DFT results

B2 HfRh, r2SCAN structure
functional: DFT-PBEsol
remark: the lattice has imaginary phonons at 295 K in one or more functionals
product ρλ of resistivity and mean free path (constant mean free path): 6.16 ×10⁻¹⁶ Ω m²

N on O's site with added H near the interface of amorphous Al2O3 on amorphous InGaZnO4, 2.5 Å into the amorphous InGaZnO4 from interface 1
functional: DFT-HSE06
remark: one site in one model; a metastable level; the passivant doesn't stay bonded at the defect; its depth differs with its charge; this method missed its lab check
transition level above valence band of amorphous InGaZnO4 (+3/+2): 1.52 eV

TiN(111), with a full layer of O in the places of the next N, after adsorbing 6.5 Cl per nm², reaction HCl(g) → Cl(surface) + 1/2 H2(g), 0.93 nm² cell
functional: RPBE//r2SCAN+rVV10
remark: not checked against measurements; a rebuilt layer, which a real surface needn't reach
mean reaction energy (from zero up to this coverage): -0.48 eV

a-HfO2 (6.7 OH/nm²), reaction O-[C6H11]* + HfCl4 → O-HfCl3* + [C6H11]Cl at a full inhibitor layer of 3-hexyne (bound by hexyne + H* → C6H11*; 2.5 per nm²), 1.19 nm² cell, gas at 10 Pa
functional: transition-state theory on ωB97M-V//r2SCAN+rVV10
remark: not checked against measurements; from a constrained structure, not a true saddle; one patch of a glass that a learned potential made; the separated products may be too high; with estimated vibrations
log10 of the net rate per site in s⁻¹, ignoring competing reactions (150 °C): -16.0
log10 of the net rate per site in s⁻¹, ignoring competing reactions (250 °C): -10.5
log10 of the net rate per site in s⁻¹, ignoring competing reactions (350 °C): -6.7

monoclinic Hf0.5Zr0.5O2, space group P21/c, doped with beryllium (3.12% of cation sites) and containing 1.56% compensating oxygen vacancies, clamped to the polar phase's (001) plane at +2% biaxial strain, in its own lowest orientation, one quasi-random Zr16Hf15BeO63 cell
functional: r2SCAN+rVV10
effective coordination number of Be: 3.0
mean bond length of Be: 1.572 Å
effective coordination number of Hf: 6.6
mean bond length of Hf: 2.121 Å
effective coordination number of Zr: 6.6
mean bond length of Zr: 2.135 Å

diamond cubic Si (Fd-3m), C on Si's site next to interstitial C, charge 0, D2d symmetry, local vibrational mode: the 2nd highest of 3, 2-fold degenerate
functional: HSE06 at r2SCAN's lattice
remark: the ground state's spin is unsure
harmonic wavenumber (64-site cell, one k-point): 759 cm-1

NH* + * → H* + N* on Co(0001), with * a surface site
functional: harmonic transition-state theory on RPBE//rev-vdW-DF2
log10 of the forward rate constant in s⁻¹ (200 °C): 0.8
log10 of the forward rate constant in s⁻¹ (300 °C): 3.0
log10 of the forward rate constant in s⁻¹ (400 °C): 4.6
log10 of the backward rate constant in s⁻¹ (300 °C, per site at unit coverages): 4.1

the gas-phase dissociative electron attachment e⁻ + GeFBr2 → GeBr2⁻ + F
functional: r2SCAN-D4//ωB97X-D3(BJ)
remark: not checked against measurements
thermochemical threshold energy at 0 K: 1.74 eV

polar orthorhombic (space group No. 29, Pca2_1) HfO2 containing Mo on 6.25% of cation sites and compensating cation-site vacancies on 3.12% of cation sites, stress-free, one quasi-random Hf29Mo2O64 cell
functional: DFT-r2SCAN
mean static permittivity (at fixed strain): 24.9
static permittivity along the long axis a (at fixed strain): 21.5
static permittivity along b (at fixed strain): 24.9
static permittivity along the polar axis c (at fixed strain): 28.3

gas-phase reaction C6H6 → cyclo[CCCHCHCHCH] + H2
functional: RPBE//PBE0-D3(BJ)
remark: not checked against measurements
reaction enthalpy at 298 K: 359.2 kJ/mol

NF2 adsorbed on the α-cristobalite SiO2 (101) surface (4.9 single silanols nm⁻²), coverage 0.61 per nm², intact
functional: HSE06-D3//r2SCAN+rVV10
remark: the same calculation in r2SCAN+rVV10 missed its lab check; at best metastable, as a reacted form is lower in r2SCAN+rVV10
adsorption energy (negative if bound): -0.12 eV

[WO2(C3H2O4)(OH)2]2− in water, distorted octahedral, singlet, ligand bound by 2 carboxyl O; ligand, in any protonation state: malonate
functional: B3LYP-D4/C-PCM with no outer waters
highest harmonic wavenumber: 3809 cm-1